amorphous phase of In-Ga-Zn-O with 1:4:1 cation stoichiometry, In atom (with a share of the trapped electrons; neighbours O at 2.11, 2.17, 2.24, 2.46 and 2.46 Å; nearest metal Ga at 2.56 Å; 2.75 Å from the defect) at interstitial H (charge -1; as a hydroxyl; nearest metals In at 2.4 Å, Ga at 2.5 Å, Ga at 2.7 Å, In at 2.8 Å and In at 2.8 Å); r²SCAN (remark: a learned potential made the glass; metals trap two of the electrons, and in HSE06 such forms are almost never as stable as charge +1; includes a lasting rearrangement of the glass); number of s electrons gained within the atom's sphere on introducing the defect: 0.11
amorphous phase of In-Ga-Zn-O with 2:3:1 cation stoichiometry, In atom (with a share of the trapped electrons; neighbours O at 2.05, 2.13 and 2.18 Å; nearest metal Ga at 2.58 Å; 2.48 Å from the defect) at an O vacancy holding one H (charge -1; as H on metal; the missing O was bonded to 3 In; nearest metals In at 1.8 Å, In at 2.3 Å, In at 2.5 Å, Zn at 2.9 Å and Ga at 3.0 Å); r²SCAN (remark: a learned potential made the glass; metals trap two of the electrons, and in HSE06 such forms are almost never as stable as charge +1); number of s electrons gained within the atom's sphere on introducing the defect: 0.21
amorphous indium gallium oxide with an atomic In:Ga ratio of 1:2, In atom (with a share of the trapped electrons; neighbours O at 2.11, 2.13, 2.15, 2.56 and 2.64 Å; nearest metal Ga at 2.71 Å; 1.66 Å from the defect) at an O vacancy (charge 0; the missing O was bonded to 1 In and 2 Ga; nearest metals Ga at 1.6 Å, In at 1.7 Å, Ga at 1.9 Å, Ga at 3.0 Å and Ga at 3.4 Å); r²SCAN (remark: a learned potential made the glass); number of s electrons gained within the atom's sphere on introducing the defect: 0.10
amorphous In-Ga-Zn oxide (In:Ga:Zn = 2:1:2), Zn atom (with a share of the trapped electrons; neighbours O at 1.95, 2.00 and 2.24 Å; nearest metal In at 2.56 Å; 4.37 Å from the defect) at interstitial H (charge -1; as a hydroxyl; nearest metals Zn at 2.4 Å, Zn at 2.5 Å, In at 2.7 Å, In at 2.9 Å and In at 3.0 Å); r²SCAN (remark: a learned potential made the glass; it may ionize in a larger cell; metals trap two of the electrons, and in HSE06 such forms are almost never as stable as charge +1; includes a lasting rearrangement of the glass); number of s electrons gained within the atom's sphere on introducing the defect: 0.07